Simulation summary

Crystal	Theory	Remark	Barrier height ΦBn [eV]	Barrier height ΦBp [eV]
P6_3/mmc C (0001)/Fm-3m CdF2 (111) Schottky contact	r2SCAN+rVV10 with HSE06 band edges	this method failed a lab check: a barrier's change between two metals on one substrate	0.501	4.72